Calculated properties

1. AlZr₄N₃ (space group P6₃/mmc): r2SCAN, from the optical spectrum plasma energy of the free electrons 2.58 eV
2. η-Ti₃NiAl₂N: r2SCAN, from the optical spectrum plasma energy of the free electrons 1.61 eV
3. HfPd₂Cd (space group Fm3̄m): r2SCAN, from the optical spectrum plasma energy of the free electrons 5.68 eV
4. Sr₂Au₃As (space group Fmmm): r2SCAN+rVV10, from the optical spectrum plasma energy of the free electrons 3.17 eV
5. LaMnSi (space group P4/nmm): r2SCAN, from the optical spectrum plasma energy of the free electrons 1.31 eV
6. L10 MnIr (space group P4/mmm): r2SCAN, from the optical spectrum plasma energy of the free electrons 5.15 eV
7. La2Ni5Cu12 (space group R-3m): r2SCAN, from the optical spectrum plasma energy of the free electrons 3.08 eV
8. Mg₂IrAl (space group P6₃/mmc): r2SCAN, from the optical spectrum plasma energy of the free electrons 5.17 eV
9. Na₃Cd₁₁ (space group Immm): r2SCAN+rVV10, from the optical spectrum plasma energy of the free electrons 5.27 eV
10. ScCuSi (space group P6̄2m): r2SCAN, from the optical spectrum plasma energy of the free electrons 2.18 eV
11. Sr₂NiIr₂ (space group Immm): r2SCAN, from the optical spectrum plasma energy of the free electrons 5.21 eV
12. Er4UC4 (space group I4/m): r2SCAN, from the optical spectrum plasma energy of the free electrons 2.11 eV
13. AlB2-type TiB2 (space group P6/mmm): r2SCAN, from the optical spectrum plasma energy of the free electrons 3.73 eV
14. Re₄As₅S₄ (space group F4̄3m): r2SCAN, from the optical spectrum plasma energy of the free electrons 1.64 eV
15. Ca₃N (space group P3̄m1): r2SCAN+rVV10, from the optical spectrum plasma energy of the free electrons 2.66 eV
16. YCu₂Si₂ (space group I4/mmm): r2SCAN+rVV10, from the optical spectrum plasma energy of the free electrons 5.04 eV